Calculated properties

TlMo3Se3 (thallium molybdenum selenide) in No. 176 was studied in r²SCAN, where its D_calc equals 7.45 g/cm3, its energy relative to competing phases equals -62 meV/atom and its E_coh equals 4.38 eV per atom.
CrB-type scandium monosilicide was studied in r²SCAN, where its D_calc equals 3.35 g/cm3, its E_coh equals 5.22 eV per atom and its density of states at the Fermi energy equals 0.486 per eV per atom. In the lab, ScSi (Cmcm) shows a density of 3.363 g/cm³ (X-ray).
ZrMoO4 (zirconium molybdenum oxide) in No. 141 was studied in r2SCAN+U+rVV10, where its D_calc equals 6.64 g/cm3 and its energy relative to competing phases equals 31 meV/atom.
Within r²SCAN, SrHf3N4 in P63/mmc is found to have a D_calc of 11.02 g/cm3, an energy relative to competing phases of 14 meV/atom, an E_coh of 6.76 eV per atom and a density of states at the Fermi energy of 0.20 per eV per atom.
SrV6O11 (strontium vanadium oxide) in No. 40 was studied in r2SCAN+U, where its D_calc equals 4.95 g/cm3 and its energy relative to competing phases equals 6 meV/atom.
ZrNbAs (zirconium niobium arsenide) in No. 62 was studied in r²SCAN, where its D_calc equals 7.85 g/cm3, its energy relative to competing phases equals -97 meV/atom, its E_coh equals 5.99 eV per atom and its density of states at the Fermi energy equals 0.46 per eV per atom.
Within r²SCAN, ZnTe in F-43m is found to have a D_calc of 5.60 g/cm3, an energy relative to competing phases of -403 meV/atom and an E_coh of 2.43 eV per atom. Experiment gives it a density of 5.72 g/cm³ (cubic, 298 K) and a cohesive energy of 2.25 eV per atom (298 K).
Within r2SCAN+rVV10, 3R-niobium(IV) selenide is found to have a D_calc of 6.16 g/cm3, an energy relative to competing phases of -48 meV/atom, an E_coh of 5.04 eV per atom and a density of states at the Fermi energy of 0.36 per eV per atom. When NbSe2 (hexagonal, P63/mmc) is measured, the density is 6.3 g/cm³ (298 K).